[HSE06] ScMnGe (P-62m), (10-10) surface, 11.3 Å film (remark: doubtful): work function φ = 3.28 eV